Q: What does DFT-HSE06 give for GaN (P63cm)?
A: The calculated direct gap E_g^dir is 2.82 eV.
In the lab, GaN (wurtzite, P63mc) shows a band gap of 3.4 eV (at Γ).

Task: estimate the DFT-r2SCAN result for the Cu7Ge2 (10-10) surface (P-62m).
Answer: surface energy σ 0.97 J/m²

Task: estimate the AMSET without the carriers' screening of phonons (r2SCAN's bands fitted to HSE06's, with spin-orbit coupling) result for AgAlGeSe4 (I-4) (temperature: 600, bands: hse06, carriers: holes, doping: 19).
Answer: AMSET-predicted Seebeck coefficient α at n_h = 10¹⁹ cm⁻³ and T = 600 K 576 μV K⁻¹, AMSET-calculated p-type power factor maximized over carrier concentration at 600 K 13.1 μW/(cm K²), AMSET best-axis power factor S²σ at optimal hole doping at 600 K 14.1 μW/(cm K²), p-type power factor anisotropy at 600 K (AMSET, best-axis peak over worst-axis value at the same doping) 1.3 and peak p-type ZT at 600 K with an assumed lattice thermal conductivity 0.63

Q: What does r2SCAN+rVV10 give for NaAsSe2 (Cc)?
A: The heat of formation is -0.64 eV atom⁻¹.

Q: What does DFT-HSE06 give for Na5Cu7O6 (Immm) (temperature: 300)?
A: The maximum directional lattice thermal conductivity κ_lat at T = 300 K (BTE with HSE06 force constants) is 2.23 W/(m K), the κ_L,avg (300 K, isotopically pure, BTE, HSE06) is 1.96 W/(m K), the four-phonon scattering rate normalized to the total rate for heat-carrying phonons at 300 K (BTE at the HSE06 level) is 9.4 %, the phonon mean free path at which the normalized cumulative κ_L reaches 0.5 (BTE with HSE06, T = 300 K) is 29.2 nm, the lattice thermal conductivity along the a axis at 300 K from the Boltzmann transport equation with HSE06 is 2.23 W/(m K) and the HSE06 phonon thermal conductivity in the b direction at 300 K from Boltzmann transport theory is 1.74 W/(m K).

Task: estimate the DFT-HSE06 result for BeB2O4 (Pc).
Answer: calculated band-gap energy 10.38 eV

Task: estimate the DFT-r2SCAN result for Bi4Ni2O9 (P2_1/c).
Answer: volume 12.9 Å³/atom

Task: estimate the DFT-r2SCAN result for Cu2CdGeSeS3 (Cm).
Answer: bulk modulus 74 GPa

Task: estimate the r2SCAN+rVV10 result for Tl6Ti2O6Se (C2/m).
Answer: shear modulus μ 10 GPa and elastic modulus 25 GPa

Q: What does DFT-r2SCAN give for the NdNiGe2 (131) surface (Cmcm) (non-spin-polarized)?
A: The electron work function is 3.93 eV.

Task: estimate the r2SCAN+rVV10 result for the PbS2 (010) surface (P2).
Answer: surface energy σ 0.38 J/m²

Q: What does DFT-r2SCAN give for LiCuO2 (C2/m)?
A: The magnetic moment per atom is 0.00 μB per atom.